Crystal, Symmetry, Theory, Wavelength at the reflectance minimum [nm], dip reflectance [%]
Sn2Au3Si, #15, r2SCAN, 400, 53